amorphous In-Ga-Zn oxide (In:Ga:Zn = 3:1:1), O atom (bonded to 3 In and 1 Zn; 3.62 Å from the defect) at an O vacancy holding two H (charge +2; as one H on metal and a hydroxyl; the missing O was bonded to 2 In and 2 Zn; nearest metals In at 2.0 Å, Zn at 2.2 Å, In at 2.4 Å, Zn at 2.7 Å and Zn at 3.1 Å)
functional: HSE06 on r²SCAN geometries
remark: such values missed their lab check; a learned potential made the glass
C_Q(¹⁷O): -2.07 MHz

CHCHCHC(CH)CHC + O → CCHCHC(CH)CHC + OH reaction with all species adsorbed on Rh(111)
functional: harmonic transition-state theory on RPBE//rev-vdW-DF2
base-10 logarithm of the per-site forward rate constant in s⁻¹ at 200 °C and unit coverages: -1.3
base-10 logarithm of the per-site forward rate constant in s⁻¹ at 300 °C and unit coverages: 1.3
base-10 logarithm of the per-site forward rate constant in s⁻¹ at 400 °C and unit coverages: 3.1
300 °C reverse rate constant per site at unit coverages, log10(k/s⁻¹): 2.5

SiO2/Si3N4 (model 2), N atom (bonded to 3 Si at 1.69 to 1.97 Å; 2.0 Å from the defect's centre; 0.6 Å into the amorphous Si3N4 from the interface) at a Si dangling bond (backed by three N) (charge -1; 2.5 Å into the amorphous Si3N4 from the interface) in a stack
functional: PBEsol ΔSCF on HSE06 geometries
remark: atoms' shifts narrowly missed their lab check; one small model of the interface
change in the same atom's N 1s binding energy on introducing the defect: -1.53 eV
contribution of initial-state effects to the nitrogen 1s XPS shift compared with the same atom without the defect: -1.26 eV
final-state component of the N 1s CLS vs. the same atom in the defect-free cell: -0.27 eV

gas-phase electron-impact dissociative ionization WF2Cl + e⁻ → Cl⁺ + WF2 + 2e⁻
functional: ωB97M-V//ωB97X-D3(BJ)
remark: not checked against measurements; a ground state's spin is unsure
thermochemical threshold at 0 K: 16.80 eV

gaseous TeH(NCO)⁻, doublet, anion of: hydrido(isocyanato)tellurium
functional: ωB97X-D3(BJ)
tellurium–hydrogen distance: 1.648 Å
tellurium–nitrogen distance: 2.637 Å
H–Te–N angle: 79 deg

Hf0.5Zr0.5O2 with the monoclinic P21/c structure, Al acceptors on 6.25% of the cation sublattice, O-site vacancies (1.56%) providing charge compensation, in-plane lattice fixed to the polar phase's (111) plane at +3% biaxial strain, most stable orientation of this phase, one Hf15Zr15Al2O63 special quasirandom structure
functional: DFT-LDA
remark: not checked against measurements
computed bandgap energy (counting any defect levels): 3.84 eV

HfO2/SiO2 doped with Al on (001)-oriented Si, model's 8 O atoms bonded to four Hf in the amorphous HfO2 in a stack
functional: PBEsol on HSE06 geometries
remark: atoms' shifts narrowly missed their lab check; one small model of the interface; includes this model's interface dipole
average initial-state O 1s XPS shift from the mean binding energy inside the amorphous SiO2 on the top side of the channel: 0.56 eV
minimum initial-state O 1s core-level shift relative to the mean binding energy inside the amorphous SiO2 on the top surface of the channel: 0.25 eV
O 1s initial-state CLS, maximum (ref. mean line inside a-SiO2 on top channel face): 0.68 eV

low-density amorphous InGaZnO4 (5.53 g/cm³), O atom (neighbours In at 2.09 Å (which has 5 O), In at 2.14 Å (4 O), In at 2.21 Å (5 O), In at 2.21 Å (6 O)), quenched sample no. 7, free of defects
functional: HSE06 ΔSCF on r²SCAN geometries
remark: not checked against measurements; a learned potential made the glass
O 1s core-level shift (CLS) from the mean O binding energy in the pristine film: 0.03 eV

dried amorphous SiO2 surface exposing strained Si sites (free OH density 1.4 nm⁻²), reaction MoO2Cl2 → MoO2Cl2* (in which the surface's O-Si bond parts) at a full inhibitor layer of aniline (bound by aniline → C6H6N* + H*; 1.4 per nm²), slab cell with a surface area of 1.45 nm²
functional: rev-vdW-DF2//r²SCAN+rVV10
remark: not checked against measurements; one patch of a glass that a learned potential made; the slab has a lower form
ΔETS (vs. separated reactants): 0.08 eV
activation barrier from the adsorbed state: 0.66 eV
energy change of reaction from isolated reactants to adsorbed products: -0.96 eV

non-crystalline Ga-Zn oxide of metal composition Ga:Zn = 5:1, O atom (bonded to 2 Ga and 1 Zn; 2.82 Å from the defect) at an O vacancy (charge +2; the missing O was bonded to 1 Ga and 2 Zn; nearest metals Ga at 2.3 Å, Zn at 2.9 Å, Ga at 2.9 Å, Zn at 2.9 Å and Ga at 3.3 Å)
functional: DFT (r2SCAN)
remark: such values missed their lab check; a learned potential made the glass; the sign means little, as η is near 1
C_Q(¹⁷O): 4.66 MHz
quadrupolar asymmetry parameter ηQ: 0.93

CHOH* -> HCO* + H* on δ-Ni2Si(100) with Ni termination, in the b < a < c setting
functional: RPBE//rev-vdW-DF2
remark: not checked against measurements
ΔEr (each adsorbed species calculated separately): -0.40 eV

amorphous In-Ga-Zn oxide (In:Ga:Zn = 2:1:1), In atom (bonded to 4 O; 2.60 Å from the defect) at interstitial H (charge +1; as a hydroxyl; nearest metals In at 2.6 Å, In at 2.8 Å, In at 2.8 Å, In at 3.0 Å and Ga at 3.1 Å)
functional: HSE06 on r²SCAN geometries
remark: such values missed their lab check, which had only other elements; a learned potential made the glass
¹¹⁵In NMR quadrupolar coupling parameter C_Q: 199 MHz

breaking of the Ge-O bond in a cluster model of GeO2, Ge(OH)2F-OGe(OH)3, on reaction with HF in the aqueous phase, plus 3 explicit H2O, etchant conc. 1 M, proceeding associatively
functional: r²SCAN-D4/SMD//B3LYP-D4
remark: this method missed its lab check; in ωB97M-V/SMD it lies below a neighboring minimum, so is no barrier from that side
ΔG(separated reactants → TS2) at 25 °C (H transfer): -16.7 kJ/mol
G(TS4) − G(separated reactants) for H transfer at 25 °C: -7.3 kJ/mol
TS5 Gibbs free energy w.r.t. reactants at infinite separation (H transfer, 25 °C): -0.4 kJ/mol

one extra Ru atom in 7% F fluorosilicate glass (SiOF), ground-state site in each structural model, averaged over models
functional: HSE06 on r²SCAN geometries
remark: not checked against measurements; the glass is a bond-switching model; inside a band
(+3/+2) defect level above the top of the valence band: -0.64 eV

Si0.5Ge0.5(100)-(2×1):H with one H per dimer atom, C atom (in C7H7O; bonded to H and 2 C; one of 5 alike) of reacted benzaldehyde (turned into C7H7O (with H from the slab, on Si)), coverage 0.82 × 10¹⁴ cm⁻²
functional: r²SCAN+rVV10
remark: one random arrangement of the alloy; other products may be lower
carbon–hydrogen bond length: 1.08 Å
carbon–carbon bond length: 1.39 Å
height above the topmost non-hydrogen atom of the adsorbate-free surface: 3.0 Å

C2H4 adsorbed on the clean Mo(110) surface, coverage 0.89 per nm², reacted: split into C2H2 (on Mo) and 2 × H (on Mo), 2 C-H bonds opened
functional: r²SCAN+rVV10
remark: this method missed its lab check; other products may be lower
adsorption energy of the reacted state relative to the gas-phase molecule (negative if exothermic): -3.36 eV

Ir (space group Fm-3m, No. 225), W solute
functional: optB86b-vdW on r²SCAN geometries
remark: the same calculation in r2SCAN missed its lab check on differences between solutes
equilibrium activation energy for diffusion by the vacancy mechanism, relative to its most stable site: 4.85 eV

gas-phase dissociative ionization e⁻ + AsH2(NHtBu) → AsH2⁺ + NHtBu + 2 e⁻
functional: r²SCAN-D4//ωB97X-D3(BJ)
remark: not checked against measurements
thermochemical threshold at 0 K: 11.95 eV

Si(001)-(2×1):H surface (termination intact outside the sites involved), band of the scissor of GeH2 bonded to two Si (one mode per cell) at the reacting site before the step Cl* + H* → HCl(g) (with both atoms from the first of two neighbouring top atoms that aren't dimerised (SiH-Cl and GeH-H); each site atom also has an outer H), A_cell = 2.4 nm²
functional: DFT (PBEsol)
harmonic frequency ω: 796 cm^-1

polar orthorhombic (Pca21) Hf0.5Zr0.5O2 with Mg on 3.12% of the cation sites and compensating vacancies on 1.56% of the O sites, (111) film at +3% biaxial strain, one quasi-random Zr16Hf15MgO63 cell, single domain, axis 1 the long one and 3 along the polarization as counted from fluorite
functional: DFT (r2SCAN)
remark: not checked against measurements
d33,f (clamped film, out-of-plane): 2.18 pm/V

3C-SiC (space group F-43m, No. 216), point defect Sn_C, charge state 0, 1×10²⁰ defects per cm³
functional: PBEsol (partly with r²SCAN force constants) + T-matrix and Boltzmann transport
remark: the same calculation in r2SCAN missed its lab check
⟨τph-def⁻¹⟩ at 2 THz (IFC perturbation only): 0.13 ns⁻¹
⟨τph-def⁻¹⟩ at 3 THz (IFC perturbation only): 0.76 ns⁻¹
⟨τph-def⁻¹⟩ at 4 THz (IFC perturbation only): 3.3 ns⁻¹
⟨τph-def⁻¹⟩ at 6 THz (IFC perturbation only): 58 ns⁻¹
⟨τph-def⁻¹⟩ at 8 THz (IFC perturbation only): 180 ns⁻¹
⟨τph-def⁻¹⟩ at 12 THz (IFC perturbation only): 100 ns⁻¹

Al1 Ni1 (space group Pm-3m, No. 221), (310) surface, 15.4 Å slab model cleaved across an interlayer gap of 0.90 Å, relaxed with (1×1) periodicity, each face ending in Ni and Al, Ni atom 0.09 Å deeper than the atom nearest the vacuum
functional: DFT (r2SCAN)
remark: r2SCAN probably overstates the clean faces' magnetism
outward relaxation relative to the bulk-terminated position: -0.16 Å
lateral atomic relaxation from the bulk-truncated position: 0.12 Å
Bader charge: -1.30 e
d_min(Ni-Al): 2.354 Å

the reaction Ru(EtCp)2* → Ru(EtCp)* + (EtCp)* on Ru(0001) precovered with 1.3 (EtCp) per nm², 1.59 nm² cell
functional: rev-vdW-DF2
remark: this method missed its lab check on clean surfaces' barriers; the clean surface's value is doubtful; DFT didn't follow the whole path
TS energy shift, covered minus clean surface, gas-referenced: 0.13 eV

reaction [Ge(H2PO4)(OH)3(H2O)] + H3PO4 ⇌ [Ge(H2PO4)2(OH)2(H2O)] + H2O in aqueous solution, ligand, in any protonation state: phosphate
functional: ωB97M-V/SMD//B3LYP-D4 with 12 explicit outer waters plus a DLPNO-CCSD(T) correction found without them
remark: not checked against measurements, and ωB97M-V/SMD's mean absolute error on binding constants is 1.8 log units; a species may have a lower form
base-10 logarithm of the equilibrium constant at 25 °C: 1.3